DFT results

* tetragonal LiTl4Cl5 (P4/m): r²SCAN+rVV10 net magnetization 0.00 μB per atom